Task: estimate the r2SCAN+rVV10 result for the etch step (*NH)Si(CH3)3 + HF(g) + H2O(g) → *NH2 + H2O(g) + SiF(CH3)3(g) (HF breaking the last Si-N back bond, with H2O as the proton's relay) on α-cristobalite SiO2(101) with 4.9 single silanols per nm² (1.63 nm² cell).
Answer: change in outward dipole moment per cell after the reaction step and removal of any gaseous product, relative to the surface before the step 0.23 e Å

Task: estimate the r2SCAN+rVV10 result for the reaction CH2CH(CH3)2* → H* + CH2C(CH3)2(g) (β-hydride elimination; the group's β H atom goes to a surface Ge atom that is two bonds from its site) at the two atoms of one dimer (Ge-CH2CH(CH3)2 and Ge-H) on otherwise clean Si(001)-(2×1) surface whose top layer is Ge (slab area 2.36 nm² per cell) (remark: a state with two lone dangling bonds may have a lower, spin-polarized form).
Answer: outward dipole moment change Δμ per cell after the reaction step, relative to the surface before it, excluding any gas-phase product -0.17 e Å

Task: estimate the r2SCAN+rVV10 result for the etch step (*Ge)GeF3 + H2O(g) → *GeH + GeF3(OH)(g) (H2O breaking the last Ge-Ge back bond; once the site has reacted with 2 F2) on Ge(111) surface with each topmost Ge atom bonded to one F atom (supercell cross-section 1.25 nm²) (remark: an adsorbed atom starts beneath the surface; may include the relief of strain in an etched pit; other bonds change too).
Answer: change in outward dipole moment per cell after the reaction step and removal of any gaseous product, relative to the surface before the step 0.16 e Å

Task: estimate the r2SCAN+rVV10 result for the reaction AlCl3 → AlCl2* + Cl* (dissociative adsorption) on bare Si(100), with buckled dimers (p(2×2)) (1.18 nm² cell) (remark: the saddle may be that of another motion).
Answer: transition-state shift in the cell's outward dipole with respect to the surface before the reaction step -0.26 e Å, Hirshfeld charge on the reacting Al atom in the transition state 0.37 e and Hirshfeld charge on the reacting Cl atom in the transition state -0.12 e